ZrN in Fm-3m, on the lattice of TiN by AM05 -> density of states within about 0.2 eV of the Fermi level 0.252 states/eV per atom, mean Fermi velocity 12.45 10⁵ m/s, shear modulus (Hill average) 257.9 GPa, Young's modulus (Hill average) 685.2 GPa, elastic constant C11 1513 GPa, elastic constant C12 241.1 GPa [expt.: unstrained ZrN (fcc, Fm-3m): Young's modulus 510 GPa; unstrained ZrN (rock salt, Fm-3m): shear modulus 153 GPa (average shear modulus)]
CoNi3Si8 in Pmmm, -1% biaxial strain in the (001) plane by PET-OMAD-S (machine-learned potential) -> volume 12.7 Å³/atom
hcp Re, +3% biaxial strain in the (11-20) plane, other dimensions held by GGA-PBE -> lowest optical phonon at the zone centre (negative if imaginary) -65.52 cm⁻¹
Ge5Sn7 in Pmm2 by PET-OMAD-S (machine-learned potential) -> bulk modulus 47 GPa
NbAl5 in P6322, +1.6% uniaxial strain along [0001] by AM05 -> theoretical band gap 0.00 eV
ordered ZnS0.25Se0.5Te0.25 in I-4 by GGA-PBE -> elastic constant C13 44.17 GPa, elastic constant C33 77.68 GPa, elastic constant C44 36.27 GPa
ordered AlAs0.5Sb0.5 in Pmn21, -3% uniaxial strain along [010] by PBE+D3(BJ) -> electron effective mass 0.33 m_e
ZrTaN2 in P-3m1 by GGA-PBEsol -> formation energy -1.33 eV/atom
Na2AgSn in P63/mmc, +2.25% uniaxial strain along [0001] by GGA-PBE -> mean transverse strain -0.254 %
Ga3PAs2 in P63mc by GGA-PBE -> volume 22.7 Å³/atom
AgCuAu2Sn2 in Immm, +2% biaxial strain in the (010) plane, other dimensions held by GGA-PBE -> mean distance to the nearest neighbour 2.822 Å, shortest distance from Sn to its first shell of neighbours 2.846 Å, longest distance from Sn to its first shell of neighbours 3.156 Å
NbMnB in Fmmm by r²SCAN (remark: doubtful: it includes the strain energy of another functional's geometry) -> formation energy -0.16 eV/atom
Cd3ZnSeTe3 in R3m by Stillinger-Weber (force field) (remark: without LO-TO splitting) -> highest zone-center phonon 266 cm-1
ordered Mg0.5Zn0.5F2 in Cmmm by r²SCAN (remark: doubtful) -> hole mass (harmonic mean over directions) 2.286 m_e
B3V3N8 in P-6, -1.5% uniaxial strain along [1-100] by PET-MAD-S 1.6 (machine-learned potential) -> volume 9.6 Å³/atom
NiCu in Pm-3m by GGA-PBEsol -> magnetic moment 0.10 μB/atom